* monoclinic Ga2O3, nitrogen-for-oxygen substitution (NO), O sublattice position coordinated by 4 Ga atoms, mean separation 2.01 Å, total spin magnetization 1 μB (charge state 0), 0 μB (charge state -1), metastable state of the 0 defect: DFT (r2SCAN) (remark: from an extrapolated curve; such barriers missed their lab check, and real ones can be far lower) Marcus capture barrier (electron capture at charge 0) 0.19 eV